Simulation summary

formula	space group	functional	result
Ti$_{4}$Rh$_{3}$Zn	P4/mmm, no. 123	r²SCAN	mean ε2 over 800–2500 nm (interband only, no Drude term) 39
V$_{5}$WRu$_{2}$	I4/mmm, no. 139	r²SCAN	calculated bandgap 0.00 eV
CdMn(CO$_{3}$)$_{2}$	R$\bar{3}$, no. 148	r2SCAN+U	volume per atom 10.9 Å^3/atom
SnVSe$_{4}$	C2/m, no. 12	r2SCAN+rVV10	Drude plasma frequency 1.76 eV; root-mean-square Fermi velocity 2.23 ×10⁵ m/s; resistivity–mean free path product (ρλ) 39.8 ×10⁻¹⁶ Ω m²; smallest intraband plasma frequency 0.91 eV; maximum plasma energy ħω_p 2.34 eV; ρλ product along the best axis 24.2 ×10⁻¹⁶ Ω m²